Calculated properties

Within r2SCAN+U, olivine LiCoAsO₄ is found to have a calculated density of 4.45 g/cm³ and a decomposition energy (negative if stable) of 6 meV atom⁻¹.
C49 HfSi2 (Cmcm) was studied in GGA-PBE, where its calculated density equals 7.92 g/cm³, its decomposition energy (negative if stable) equals -20 meV atom⁻¹, its crystal binding energy relative to isolated atoms equals 5.74 eV per atom and its electronic DOS g(EF) equals 0.24 per eV per atom. When HfSi2 (Cmcm) is measured, the density is 8.05 g/cm³ (C49, X-ray density).